Simulation summary

Crystal; Symmetry; System; Functional; Remark; E_form [eV]
ZrCoC; P-62m; neutral carbon vacancy (9-fold site), 27-atom supercell, referenced to the pure elements; HSE; doubtful: it includes the strain energy of another functional's geometry; 3.2
MoSi5C6; P3m1; neutral silicon vacancy (site 1 of 5), 48-atom supercell, referenced to the pure elements; SCAN+rVV10; doubtful: it includes the strain energy of another functional's geometry; 7.0
Ca6InO8; Fm-3m; neutral oxygen vacancy (6-fold site), 30-atom supercell, referenced to the pure elements; HSE; doubtful: it includes the strain energy of another functional's geometry; 1.5
CaMnIn5; P4/mmm; neutral In vacancy (12-fold site), 28-atom cell, from the pure elements; GGA-PBEsol; -; 1.0
Ca2TaPt3Ge4; P-4m2; neutral platinum vacancy (8-fold site), 30-atom supercell, referenced to the pure elements; WC; doubtful: it includes the strain energy of another functional's geometry; 2.9
Sc2Ga2GeO8; C2/m; neutral scandium self-interstitial, 26-atom supercell, referenced to the pure elements; r²SCAN; -; -1.2
Ta2CN; P-6m2; neutral interstitial boron, 32-atom supercell, referenced to the pure elements; vdW-DF-C09; doubtful: it includes the strain energy of another functional's geometry; -1.8
Ti3MoSi4; Cmc21; neutral Ti-on-Mo antisite, 32-atom cell, from the pure elements; MS-PBEl; doubtful: it includes the strain energy of another functional's geometry; -1.2
Cr5Ir; P4/mmm; neutral Cr vacancy (14-fold site), 24-atom cell, Cr-rich; SevenNet-l3i5 (machine-learned potential); -; 2.0
FeNi2InC; P4/mmm; neutral carbon vacancy, 30-atom supercell, referenced to the pure elements; r²SCAN; not the ground state; 0.6
La5As4Bi; R-3m; neutral lanthanum vacancy (site 1 of 3), 40-atom supercell, referenced to the pure elements; GGA-PBEsol; -; 6.6
AlAsSe3; C2/m; neutral aluminum vacancy, 30-atom supercell, referenced to the pure elements; r2SCAN+rVV10; -; 3.6
SrAgSi; P63/mmc; neutral silver antisite on the silicon site, 24-atom supercell, referenced to the pure elements; HSE; doubtful: it includes the strain energy of another functional's geometry; 0.1
V2WMoTe8; P3m1; neutral tellurium vacancy (site 7 of 8), 48-atom supercell, referenced to the pure elements; rVV10; -; 1.2
CaY2Ag6; P6/mmm; neutral interstitial hydrogen, 27-atom supercell, referenced to the pure elements; HSE; doubtful: it includes the strain energy of another functional's geometry; -0.2
ZrRu2Si2; I4/mmm; neutral Si vacancy, 25-atom cell, from the pure elements; r²SCAN; -; 3.7
Cd2Hg3Zn2Te7; Cm; neutral zinc vacancy (site 1 of 2), 42-atom supercell, referenced to the pure elements; AM05; doubtful: it includes the strain energy of another functional's geometry; 2.0
ScZrSnC; P-6m2; neutral scandium antisite on the zirconium site, 32-atom supercell, referenced to the pure elements; GGA-PBEsol; -; 0.3
CaAuZn2Ge; I4mm; neutral calcium antisite on the gold site, 25-atom supercell, referenced to the pure elements; GGA-PBEsol; -; 2.0
In4Ga3As2Sb5; P1; neutral gallium antisite on the arsenic site (next to 1 Ga and 5 In), 28-atom supercell, referenced to the pure elements; r²SCAN; -; 0.5
ordered InAs0.6Sb0.4; C2/m; neutral arsenic antisite on the indium site (site 1 of 3), 30-atom supercell, referenced to the pure elements; DFT-LDA; doubtful: it includes the strain energy of another functional's geometry; 0.4
SnGe11Si4; P1; neutral Si vacancy (site 2 of 4), 32-atom cell, from the pure elements; HSE; doubtful: it includes the strain energy of another functional's geometry; 3.3
BaYCo2O5; P4/mmm; neutral Ba vacancy, 36-atom cell, from the pure elements; BEEF-vdW; doubtful: it includes the strain energy of another functional's geometry; 5.2
Y6NiSn2; P-62m; neutral yttrium vacancy (14-fold site), 27-atom supercell, referenced to the pure elements; PET-OMat-S (machine-learned potential); -; 1.7
Zn3Se2Te; P3m1; neutral Te interstitial, 48-atom cell, from the pure elements; SevenNet-l3i5 (machine-learned potential); -; 2.4
CaCu4In; F-43m; neutral Ca vacancy, 24-atom cell, from the pure elements; r2SCAN+SOC; doubtful: it includes the strain energy of another functional's geometry; 2.2
InGaAl3Sb5; Imm2; neutral antimony self-interstitial, 50-atom supercell, referenced to the pure elements; HSE; doubtful: it includes the strain energy of another functional's geometry; 3.7
Ge2BiGaTe5; R3m; neutral Ge vacancy (site 2 of 2), 36-atom cell, from the pure elements; PET-OMat-S (machine-learned potential); doubtful: it includes the strain energy of another functional's geometry; 0.7
HfPt4In; P21/m; neutral interstitial argon, 24-atom supercell, referenced to the pure elements; HSE; doubtful: it includes the strain energy of another functional's geometry; 6.0
Au4AgCu2; Pbam; neutral gold antisite on the silver site, 28-atom supercell, referenced to the pure elements; HSE; doubtful: it includes the strain energy of another functional's geometry; 0.0
CuGaSn3O8; Cm; neutral oxygen vacancy (site 6 of 6), 26-atom supercell, referenced to the pure elements; GGA-PBEsol; -; 3.7
Pd5Si; Cmcm; neutral palladium vacancy (next to 10 Pd and 3 Si), Pd-rich limit, 36-atom supercell; GGA-PBEsol; -; 1.6